DFT results

compound & symmetry & case & method & result & lab value \\
\hline
cubic potassium calcium trifluoride & #221 & - & r2SCAN+rVV10 & ρ_calc 2.66 g/cm^3; energy relative to the most stable decomposition products 41 meV per atom; cohesive energy of the solid 4.88 eV per atom & KCaF3 (Pnma): density = 2.67 g/cm³ (single crystal, laser host, lightly Yb-doped) \\
orthorhombic USrON2 & #74 & - & r²SCAN & ρ_calc 8.09 g/cm^3; energy relative to the most stable decomposition products 7 meV per atom; cohesive energy of the solid 6.05 eV per atom & - \\
orthorhombic GaBaSbO & #63 & - & r²SCAN & ρ_calc 5.95 g/cm^3; energy relative to the most stable decomposition products 178 meV per atom; cohesive energy of the solid 4.05 eV per atom & - \\
hexagonal AuNaK6Se3 & #186 & - & r2SCAN+rVV10 & ρ_calc 3.28 g/cm^3; energy relative to the most stable decomposition products 46 meV per atom; cohesive energy of the solid 2.76 eV per atom & - \\
rhombohedral MgCaBr4 & #166 & - & r2SCAN+rVV10 & ρ_calc 3.64 g/cm^3; energy relative to the most stable decomposition products 26 meV per atom; cohesive energy of the solid 3.64 eV per atom & - \\
trigonal Cu2BaKP2 & #164 & - & r²SCAN & ρ_calc 4.41 g/cm^3; energy relative to the most stable decomposition products 39 meV per atom; cohesive energy of the solid 3.53 eV per atom; N(EF) 0.22 per eV per atom & - \\
orthorhombic NbNaN2 & #33 & - & r²SCAN & ρ_calc 3.85 g/cm^3; energy relative to the most stable decomposition products -146 meV per atom; cohesive energy of the solid 5.27 eV per atom & - \\
cubic TaTlO3 & #221 & - & r²SCAN & ρ_calc 10.88 g/cm^3; cohesive energy of the solid 6.09 eV per atom & - \\
monoclinic CoSe2Cl2 & #10 & - & r2SCAN+rVV10 & ρ_calc 4.45 g/cm^3; energy relative to the most stable decomposition products 115 meV per atom; cohesive energy of the solid 3.13 eV per atom; N(EF) 0.11 per eV per atom & - \\
ZrTiTe4 & P-3m1 & - & r2SCAN+D4 & ρ_calc 6.11 g/cm^3; energy relative to the most stable decomposition products 11 meV per atom; N(EF) 0.33 per eV per atom & - \\
orthorhombic MgCa2N2 & #36 & - & r2SCAN+rVV10 & ρ_calc 3.01 g/cm^3; energy relative to the most stable decomposition products 51 meV per atom; cohesive energy of the solid 4.13 eV per atom & - \\
tetragonal CaRbHF2 & #123 & - & r2SCAN+rVV10 & ρ_calc 3.13 g/cm^3; energy relative to the most stable decomposition products 4 meV per atom; cohesive energy of the solid 4.11 eV per atom & - \\
Tm2GeI2 & R-3m & - & vdW-DF-cx & ρ_calc 7.22 g/cm^3; energy relative to the most stable decomposition products -45 meV per atom & - \\
rhombohedral PdRhH2 & #166 & - & r²SCAN & ρ_calc 10.39 g/cm^3; energy relative to the most stable decomposition products 62 meV per atom; cohesive energy of the solid 3.55 eV per atom; N(EF) 0.62 per eV per atom & - \\
orthorhombic Cu3Na3P2 & #63 & - & r2SCAN+rVV10 & ρ_calc 3.61 g/cm^3; energy relative to the most stable decomposition products 46 meV per atom; cohesive energy of the solid 3.20 eV per atom; N(EF) 0.03 per eV per atom & - \\
orthorhombic In2AgNiMgLa & #63 & - & r²SCAN & ρ_calc 6.98 g/cm^3; energy relative to the most stable decomposition products 117 meV per atom; cohesive energy of the solid 3.30 eV per atom; N(EF) 0.67 per eV per atom & - \\
tetragonal AgKO & #139 & - & r2SCAN+rVV10 & ρ_calc 4.21 g/cm^3; energy relative to the most stable decomposition products -26 meV per atom; cohesive energy of the solid 3.20 eV per atom & AgKO (tetragonal, I-4): density = 4.04 g/cm³ (X-ray density) \\
tetragonal RhMg2H2 & #139 & - & r²SCAN & ρ_calc 4.61 g/cm^3; cohesive energy of the solid 2.84 eV per atom; N(EF) 0.291 per eV per atom & - \\
tetragonal Au4O5S & #81 & - & r²SCAN & ρ_calc 7.47 g/cm^3; energy relative to the most stable decomposition products 184 meV per atom; cohesive energy of the solid 3.48 eV per atom & - \\
triclinic Au2YCl7 & #1 & spin-unpolarized & r2SCAN+D4 & ρ_calc 4.51 g/cm^3 & - \\
Cs2S2O7 & P1 & - & PBEsol & ρ_calc 3.25 g/cm^3 & - \\
hexagonal In3O6B & #176 & - & r²SCAN & ρ_calc 5.84 g/cm^3; cohesive energy of the solid 5.01 eV per atom & - \\
hexagonal Cd2Mg3Ba & #191 & - & PBEsol & ρ_calc 4.51 g/cm^3; N(EF) 0.60 per eV per atom & - \\
KWO3 & Pm-3m & - & r²SCAN & ρ_calc 7.45 g/cm^3; energy relative to the most stable decomposition products -8 meV per atom; cohesive energy of the solid 5.80 eV per atom; N(EF) 0.20 per eV per atom & - \\
hexagonal dysprosium orthogallate & #185 & - & r²SCAN & ρ_calc 7.59 g/cm^3; energy relative to the most stable decomposition products 39 meV per atom & - \\
monoclinic Tl2RbBSe3 & #4 & - & r2SCAN+rVV10 & ρ_calc 6.17 g/cm^3; energy relative to the most stable decomposition products 9 meV per atom; cohesive energy of the solid 3.47 eV per atom & - \\
MgB4 & Pnma & - & r²SCAN & ρ_calc 2.52 g/cm^3; energy relative to the most stable decomposition products -7 meV per atom; cohesive energy of the solid 5.47 eV per atom & density = 2.495 g/cm³ (pycnometry) \\
cubic Ru2NbTi & #221 & - & PBEsol & ρ_calc 9.64 g/cm^3; N(EF) 0.82 per eV per atom & - \\
monoclinic SnBeLiF7 & #14 & - & r2SCAN+rVV10 & ρ_calc 2.78 g/cm^3; energy relative to the most stable decomposition products 62 meV per atom; cohesive energy of the solid 4.55 eV per atom & - \\
tetragonal sodium azide & #140 & - & r²SCAN & ρ_calc 2.17 g/cm^3; energy relative to the most stable decomposition products 21 meV per atom; cohesive energy of the solid 3.97 eV per atom & NaN3 (F5_1, trigonal, R-3m): density = 1.846 g/cm³ \\
NaCdPb & P4/nmm & - & PBE & ρ_calc 6.56 g/cm^3; energy relative to the most stable decomposition products 25 meV per atom; cohesive energy of the solid 1.70 eV per atom; N(EF) 0.34 per eV per atom & - \\
Li2HgSn & Fm-3m & - & r²SCAN & ρ_calc 7.44 g/cm^3; energy relative to the most stable decomposition products 21 meV per atom; cohesive energy of the solid 2.06 eV per atom; N(EF) 0.30 per eV per atom & - \\